{"formula": "AlMe2Cl adsorbed on Ru(0001), with a quarter layer of O in hcp hollows (2×2)", "case": "non-dissociative adsorption, θ = 0.99 nm⁻²", "xc": "vdW-DF2", "shortest Al_ads–O_surf bond distance [Å]": 1.87}
{"formula": "Al2Cu", "sg": "I4/mcm", "case": "N atoms randomly occupying interstitial sites, 2.9 for every 100 atomic sites of the perfect crystal", "xc": "PBEsol", "atomic RMSD from ideal lattice sites [Å]": 0.08, "largest principal strain against the perfect crystal at equal volume (in any cell, uncertain by up to 2 points) [%]": 1.1, "average interstitial–Al coordination number": 4}
{"formula": "α-Al2O3", "case": "Ge interstitial defect, at the global minimum of its migration energy profile", "xc": "PBEsol", "remark": "a rival form or path lies close; not checked against measurements", "relaxation volume for q = +4, E_F at the VBM [Å^3]": 17.7, "defect relaxation volume in charge state +4 at E_F = E_CBM [Å^3]": 50.5}
{"formula": "gas-phase dissociation MoMe(CO)3⁻ → MoMe(CO)2⁻ + CO", "xc": "ωB97M-V//ωB97X-D3(BJ)", "remark": "not checked against measurements; unsure, as CCSD(T) disagrees; a ground state's spin is unsure", "fragmentation energy at 0 K [eV]": 2.67}